{"compound": "2D heterostructure Mo0.5W0.5Te2/ZrS2", "method": "r²SCAN+rVV10 with HSE06 band edges", "remark": "unreliable, as it has next to no gap", "ΔEc (top layer relative to the bottom layer) [eV]": 1.176}
{"compound": "InAlP (In content 31.25%)–AlGaAs (Al content 87.5%) heterointerface on a (110) GaAs0.875P0.125 substrate", "method": "HSE06 with spin–orbit coupling", "ΔEc (second layer relative to the first layer) [eV]": 0.108, "ΔEv (first layer relative to the second layer) [eV]": -0.395, "calculated bandgap of the first layer [eV]": 2.191, "calculated bandgap of the second layer [eV]": 1.905}
{"compound": "Ge/ZnS0.1875Se0.8125 on GaAs(110)", "method": "HSE06 with spin–orbit coupling", "remark": "this method failed a lab check: barrier for electrons", "ΔEc (second layer relative to the first layer) [eV]": 0.030}
{"compound": "P63/mmc Ti2AlC(0001) on P42/nmc Zn3P2(101)", "method": "r²SCAN+rVV10", "remark": "this method failed a lab check: work of separation", "interfacial work of separation [J/m^2]": 2.92}
{"compound": "I4/mcm BaTe2(100)/Fm-3m SrO(100) interface", "method": "r²SCAN+rVV10", "interfacial work of separation [J/m^2]": 0.40, "shortest distance across the interface [Å]": 2.26, "potential step due to the interface dipole [eV]": 1.58}
{"compound": "Al(111)/δ-MoN-type MoN(10−11)", "method": "r²SCAN+rVV10", "remark": "this method failed its lab check", "interfacial work of separation [J/m^2]": 3.14, "interfacial work of adhesion (bounded above by 2γ of the metal) [J/m^2]": 2.06, "wetting angle [°]": 0}
{"compound": "Ag on CdSe(0001)", "method": "r²SCAN with HSE06 band edges", "remark": "this method failed a lab check: a barrier's change between two contacts on one III–V crystal; this method failed a lab check: a barrier's change between two nitrides or other such compounds on Si or Ge", "Schottky barrier to the conduction band [eV]": 0.33, "Schottky barrier to the valence band [eV]": 1.08, "measured": "Ag on CdSe: Schottky barrier for electrons 0.43 eV (300 K, n-type, highest reported value)"}
{"compound": "R-3 MgPSe3(0001) with a Fd-3m PrMg2(111) overlayer", "method": "r²SCAN+rVV10 with HSE06 band edges", "remark": "this method failed a lab check: a barrier's change between two metals on one substrate; 4f levels left out", "Schottky barrier to the conduction band [eV]": 1.09, "Schottky barrier to the valence band [eV]": 1.91}
{"compound": "I4_1/a ZrGeO4(112) covered by P-4m2 InGaSb2(100) [zincblende (110)]", "method": "r²SCAN+rVV10 with HSE06 band edges", "ΔEv (film relative to the substrate) [eV]": 3.28, "ΔEc (film relative to the substrate) [eV]": -2.43}
{"compound": "P4_2/nmc HgI2(001) with a Pbam Y4C5(010) overlayer", "method": "r²SCAN+rVV10 with HSE06 band edges", "remark": "this method failed a lab check: a barrier's change between two metals on one substrate", "Schottky barrier to the conduction band [eV]": -0.01, "Schottky barrier to the valence band [eV]": 1.78}
{"compound": "P2/c GdTaO4(11-1)/Fm-3m Rb2PtCl6(100) interface", "method": "r²SCAN+rVV10", "interfacial work of separation [J/m^2]": 0.28, "shortest distance across the interface [Å]": 2.83, "potential step due to the interface dipole [eV]": 0.94}
{"compound": "P-42_1m BaTe3(100) with an Im-3m Cr(110) overlayer", "method": "r²SCAN+rVV10 with HSE06 band edges", "remark": "this method failed a lab check: a barrier's change between two metals on one substrate", "Schottky barrier to the conduction band [eV]": 1.05, "Schottky barrier to the valence band [eV]": 0.33}
{"compound": "β-Al1.5In0.25Ga0.25O3/β-Al0.75In0.25GaO3 on β-Al0.75In0.25GaO3(010)", "method": "a dielectric-dependent hybrid with spin–orbit coupling", "ΔEc (second layer relative to the first layer) [eV]": -0.461, "calculated bandgap of the first layer [eV]": 6.189, "calculated bandgap of the second layer [eV]": 5.548}
{"compound": "P substituting for Ge or Si at the SiO2/Si0.5Ge0.5(001) interface", "system": "incorporated dose: 1.62x10^14 at/cm2", "method": "HSE", "remark": "energies inside the oxide are probably several eV too high; an idealized interface; this method failed its lab check", "energy at the Ge site in bulk Si0.5Ge0.5 relative to the main interface site [eV]": 0.25, "E(Ge site, 2nd Si0.5Ge0.5 atomic layer) − E(main interface site) [eV]": 0.00, "energy at the Si site in bulk SiO2 relative to the main interface site [eV]": 4.49}
{"compound": "AlGaN (Al content 43.75%)–AlGaN (Al content 75%) heterointerface on a (0001) GaN substrate", "method": "HSE06 with spin–orbit coupling", "ΔEc (second layer relative to the first layer) [eV]": 0.401, "calculated bandgap of the first layer [eV]": 4.003, "calculated bandgap of the second layer [eV]": 4.544}
{"compound": "Fm-3m BaF2(110) covered by I4_1/amd ZrSiO4(100)", "method": "r²SCAN+rVV10 with HSE06 band edges", "ΔEv (film relative to the substrate) [eV]": 1.54, "ΔEc (film relative to the substrate) [eV]": -0.80}